{"compound": "wurtzite aluminium nitride", "system": "Li_{Al}-V_{N} associate, charge 0, spin 1/2, about Cs symmetry, nucleus: N with 4 Al at 1.84 to 1.93 Å, 3.14 Å from the atom with the most spin, mean of 2 alike", "method": "HSE", "isotropic ¹⁴N hyperfine coupling a [MHz]": 5.13, "axial ¹⁴N hyperfine coupling b (A∥ = a + 2b) [MHz]": 1.38, "quadrupole coupling eQVzz/h of ¹⁴N [MHz]": 0.40, "field-gradient asymmetry η": 0.56, "net spin on the atom (in its Voronoi cell) [electrons]": 0.027, "net s spin on the atom (in its PAW sphere) [electrons]": 0.002}
{"compound": "h-BN", "space_group": "P63/mmc", "system": "N on B's site next to N on B's site, at the measured lattice, charge -1, spin 1/2, about C1 symmetry, nucleus: N with 2 N at 1.42 Å, part of the defect and with the most spin", "method": "r²SCAN on HSE06 geometries", "remark": "a lower, rearranged state exists; in a test radical the isotropic part was over 25% off the all-electron value", "isotropic ¹⁴N hyperfine coupling a [MHz]": 59.9, "axial ¹⁴N hyperfine coupling b (A∥ = a + 2b) [MHz]": 34.3}
{"compound": "wurtzite gallium mononitride", "system": "Cd_{Ga}-V_{N} associate, charge +1, spin 1/2, about Cs symmetry, nucleus: N with 4 Ga at 1.90 to 1.97 Å, 3.65 Å from the atom with the most spin, mean of 2 alike", "method": "HSE", "remark": "this charge is never the stable one", "isotropic ¹⁴N hyperfine coupling a [MHz]": 4.38, "axial ¹⁴N hyperfine coupling b (A∥ = a + 2b) [MHz]": 1.61, "quadrupole coupling eQVzz/h of ¹⁴N [MHz]": 0.70, "field-gradient asymmetry η": 0.42, "net spin on the atom (in its Voronoi cell) [electrons]": 0.030, "net s spin on the atom (in its PAW sphere) [electrons]": 0.002}